Simulation summary

clean a-Al2O3 slab, intact adsorbed SiMe3(NMe2), adsorbate coverage of 0.90 per nm² / r2SCAN on r2SCAN+rVV10 geometries (remark: one small patch, and a learned potential made the glass; at best metastable, as a reacted form is lower) / adsorbate-induced vacuum level shift relative to the adsorbate-free surface -1.37 eV
SiH3SiH2* on Co/Si-terminated CoSi(100) with Si* preadsorbed at 13.7 nm⁻², simulation cell of 1.17 nm² in the surface plane / rev-vdW-DF2 (remark: this method missed its lab check on clean surfaces) / formation energy relative to SiH4(g) and H2(g) -0.87 eV / change in E_ads with respect to the pristine surface (positive = less strongly bound) 1.57 eV
InGaZnO4 (P2/m), lithium substitutional on zinc complexed with a tungsten substitutional on indium (Li_Zn–W_In), Ga and Zn ordered in rows, charge +1, spin 1/2, on the In site with 6 O at a mean 2.19 Å, about C1 symmetry, nucleus: O with 1 W at 2.04 Å, 1 Zn at 2.05 Å and 2 In at 2.19 to 2.24 Å, 2.04 Å from the atom with the most spin / r2SCAN on HSE06 geometries (remark: sensitive to the k-mesh; in a test radical the isotropic part was over 25% off the all-electron value) / isotropic ¹⁷O HFCC -12.1 MHz / ¹⁷O dipolar hyperfine coupling T (A∥ = a_iso + 2T) -4.41 MHz
gas-phase ligand-exchange reaction TaCl5 + GeH4 → TaHCl4 + GeH3Cl / CCSD(T)//ωB97X-D3(BJ) (remark: not checked against measurements; its basis overbinds saddles with such heavy atoms, so the barrier is probably too low) / enthalpy barrier at 298 K with respect to the free reactants on the singlet potential energy surface 88.0 kJ mol⁻¹
otherwise H-saturated 4H-SiC(11-20) surface, band of the Si-H stretch of SiH bonded to three C (the lower in wavenumber of 2 such; one mode per cell) beside the reacting site before the step SiH4(g) → SiH3* + H* (at two bonded surface atoms (bare Si and bare C)), lateral cell size 1.1 nm² / rev-vdW-DF2 / bond length averaged over the stretching bonds 1.505 angstrom
fivefold-coordinated site on the α-AlF3 (01-12) surface, ligand transfer F* + BCl3 → Cl* + BFCl2, which hands Cl to a top Al atom (originally bonded to 5 F; already with 1 Cl in place of as many F), lateral cell area of 1.92 nm² / ωB97M-V//r2SCAN+rVV10 (remark: r2SCAN+rVV10 missed its lab check on barriers; a higher saddle may lie on the way; a more strongly bound state lies off this path; no saddle was found; other bonds change too; the ligand ends on another atom) / effective barrier including desorption, defined as the largest rise from any state to a later state 0.55 eV
a free-standing (10-10) film of 10 cation layers cut from α (corundum, R-3c) Ga2O3, indexed on a 5.0 × 5.0 × 13.4 Å cell, with 3 H2O taken up on each face per 67 Å² cell / r2SCAN+rVV10 (remark: not checked against measurements; sensitive to the arrangement of H) / absolute vacuum-level difference between the two surfaces 0.00 eV
HfSiO4 (I4_1/amd), silicon antisite on the hafnium site complexed with a hydrogen interstitial defect (Si_Hf–H_i), charge state -1 / r²SCAN / Bader charge of one O atom 2.6 Å from the defect center -1.47 e / q_Bader(Si) averaged over 2 atoms 3.0 Å from the defect center 3.19 e / Bader charge of one Si atom 3.6 Å from the defect center 3.19 e / Bader charge of one Hf atom 3.6 Å from the defect center 2.73 e / Bader charge of one Hf atom 3.7 Å from the defect center 2.72 e / Bader charge of one Si atom 3.7 Å from the defect center 3.18 e
clean (100) surface of TiN, surface Ti atom (bonded to 5 N, and to O of the adsorbate; level with the adsorbate-free surface's top heavy atom; one of 2 alike) beside reacted BuPO3H2 (split into C4H10O3P (on Ti) and H (on Ti)), adsorbate coverage of 0.56 per nm² / PBEsol ΔSCF on r2SCAN+rVV10 geometries (remark: its lab check passed, but had no case like this; its calibration, in a metal, may not carry over; other products may be lower) / Ti 2p3/2 core-level binding energy (CLBE, Fermi-level reference, aligned to one measured peak) 455.21 eV
In-Zn-O in the amorphous phase (In:Zn at. ratio 5:1), O atom (bonded to 4 In; to 3 In without the defect; 2.90 Å from the defect) at an O vacancy holding one H (charge -1; as H on metal; the missing O was bonded to 4 In; nearest metals In at 1.9 Å, In at 2.0 Å, In at 2.3 Å, In at 2.9 Å and Zn at 3.7 Å) / LAK on r2SCAN geometries (remark: such values missed their lab check; a learned potential made the glass; it may ionize in a larger cell; metals trap two of the electrons, and in HSE06 such forms are almost never as stable as charge +1) / oxygen-17 quadrupolar coupling C_Q 3.34 MHz
TaB2 (P6/mmm), F trapped at a vacancy of Ta, F next to 1 B, host B displaced off the lattice sites, including the vacancy's formation, F taken from HF with release of H2, removed Ta referred to the pure element / RPBE on rescaled r2SCAN geometries (remark: not checked against measurements; the real crystal is probably full of vacancies, unlike this ideal one) / solution energy without ZPE correction 2.94 eV / ZPE-corrected solution energy (ZPE from r2SCAN) 2.93 eV
amorphous SiO2 with 4.1 OH/nm², band of the Si-O stretch of O bonded to Ru and Si (mixed with the Si-O stretch of OH bonded to Si; the lower in wavenumber of 2 such; one mode per cell) at the reacting site after the step O-H* + O-Ru(C5H5)* → (O)2Ru* + CpH (earlier: RuCp2 binds at O-H and loses Cp as CpH), lateral cell size 1.5 nm² / PBEsol (remark: such values missed their lab check in r2SCAN+rVV10; one small patch, and a learned potential made the glass; the product may have lower forms) / ν̃_harm 877 cm⁻¹
complexation of [Pb(H2O)6]²⁺ by C10H12N2O8⁴⁻ in aqueous solution, forming [Pb(C10H12N2O8)]²⁻ and releasing 6 H2O, ligand, in any protonation state: ethylenediaminetetraacetate / ωB97M-V/SMD//B3LYP-D4 with 12 explicit outer waters (remark: this method missed its lab check; the method's mean absolute error on like measurements is 2.5 log units) / common logarithm of the equilibrium binding constant at 25 °C 30.4 / standard Gibbs free energy of reaction at 25 °C -173.3 kJ mol⁻¹
reaction Si2Cl6* → SiCl2SiCl3* + Cl* on Ni-terminated δ-Ni2Si(100) (axes b < a < c) precovered with 3.8 Cl per nm², simulation cell of 1.05 nm² in the surface plane / optB88-vdW//rev-vdW-DF2 (remark: the same calculation in rev-vdW-DF2 missed its lab check on clean surfaces' barriers; the layer rearranges into a higher form than its reference, and a lower one may exist; any barrier to entering the layer is left out; DFT didn't follow the whole path) / transition-state level on the energy profile, with the gas-phase reactant as zero -0.81 eV
zinc-blende GaSb, rhenium substitutional on gallium (Re_Ga) / HSE06 / Re–Sb nearest-neighbour bond length for charge 0 2.57 angstrom / magnitude of the Re displacement from its lattice site for defect charge 0 0.04 angstrom / Re–Sb nearest-neighbour bond length for charge -1 2.55 angstrom / magnitude of the Re displacement from its lattice site for defect charge -1 0.12 angstrom
an extra Co atom in amorphous silicon oxycarbide with 9% C and no H, charge +2, Fermi level at mid-gap, mean over cells' lowest sites / r²SCAN (remark: not checked against measurements; the glass is a bond-switching model) / solution energy relative to bulk Co 3.91 eV / incorporation energy relative to an isolated Co atom -0.72 eV
MoC (P-6m2), vacancy-mediated rhenium diffusion, substituting for Mo, as a complex with a vacant Mo site / r²SCAN (remark: not checked against measurements; a structure wasn't relaxed in its final electronic state; activation energies built on it missed their lab check) / migration energy along [001] 3.32 eV / upper bound on the migration barrier for three-dimensional diffusion 4.05 eV / energy of the highest solute–vacancy exchange transition state above the lowest-energy solute–vacancy pair 3.32 eV
Ga-Zn-O in the amorphous phase (Ga:Zn at. ratio 5:1), O atom (bonded to 3 Ga; 3.03 Å from the defect) at interstitial H (charge -1; as H on metal; nearest metals Ga at 1.6 Å, Ga at 2.3 Å, Ga at 2.6 Å, Ga at 3.0 Å and Ga at 3.2 Å) / r²SCAN (remark: not checked against measurements; a learned potential made the glass; usually not the lowest form at this charge; without the cell's charged background, about 0.2 eV higher per unit of positive charge; with the core hole its sign may differ) / O 1s XPS binding energy shift (initial-state approximation) referenced to the mean of all O sites in the defect-free film -0.03 eV / O 1s binding energy shift in the initial-state approximation, relative to the same atom without the defect -0.35 eV
Si2H6/Mo3Si(110) (Si termination, PF3 precoverage 3.7 nm⁻²), simulation cell of 1.35 nm² in the surface plane / optB88-vdW//rev-vdW-DF2 (remark: the same calculation in rev-vdW-DF2 missed its lab check on clean surfaces; the layer rearranges into a higher form than its reference, and a lower one may exist; an adsorbate has partly split) / change in E_ads with respect to the pristine surface (positive = less strongly bound) 0.66 eV
the gas-phase dissociation InCp3 → InCp2 + Cp / PBE0-D3(BJ)//ωB97X-D3(BJ) (remark: not checked against measurements) / dissociation energy at 0 K 2.02 eV
diamond-cubic Ge (Fd-3m), Al on Ge's site next to C on Ge's site, at the measured lattice, charge -1, C3v symmetry / HSE06 / Al–C bond length at the defect (64-site supercell, single k-point) 2.066 angstrom
subsurface N (interstitial) at stepped Ir(211), 4 N adatoms per cell (5.5 nm⁻²), the most weakly bound one moved to its preferred subsurface site no deeper than 2.15 Å while the rest remain adsorbed / BEEF-vdW on rescaled rev-vdW-DF2 geometries (remark: the same calculation in rev-vdW-DF2 missed its lab check on pure metals; reference state: metastable, as a structure with two adatoms bonded lies lower) / energy difference ΔE with respect to N at the surface adsorption site 1.73 eV
In-Ga-O in the amorphous phase (In:Ga at. ratio 3:1), O atom (bonded to 4 In; 2.85 Å from the defect) at interstitial H (charge -1; as H on metal; nearest metals In at 1.8 Å, Ga at 2.1 Å, In at 2.7 Å, In at 2.9 Å and In at 3.3 Å) / LAK on r2SCAN geometries (remark: such values missed their lab check; a learned potential made the glass; usually not the lowest form at this charge) / oxygen-17 quadrupolar coupling C_Q -1.64 MHz
monoclinic HfO2 (P21/c), Ba on Hf's site next to F on O's site, on the O site with 3 Hf neighbours at a mean 2.08 Å, net spin 1 μB at charge 0 and 0 μB at charge -1 / r²SCAN (remark: one charge is never the lowest (negative U); the host also self-traps holes; from an extrapolated curve; such barriers missed their lab check, and real ones can be far lower) / classical barrier for hole capture at charge state -1 (configuration-coordinate diagram) 0.01 eV / hole capture barrier from Marcus theory (initial charge state -1) 0.05 eV